formula & system & method & remark & quadrupole coupling C_Q of ⁶⁷Zn [MHz] & field-gradient asymmetry η \\
\hline
low-density amorphous InGaZnO$_4$ (5.53 g/cm³) & Zn atom (bonded to 4 O; 3.24 Å from the defect) at an O vacancy holding one H (charge -1; as H on metal; the missing O was bonded to 1 Ga and 2 Zn; nearest metals Zn at 1.8 Å, Zn at 2.5 Å, Ga at 2.7 Å, Zn at 3.4 Å and Ga at 3.8 Å) & r2SCAN meta-GGA & such values missed their lab check; a learned potential made the glass; metals trap two of the electrons, and in HSE06 such forms are almost never as stable as charge +1 & 32.7 & 0.43 \\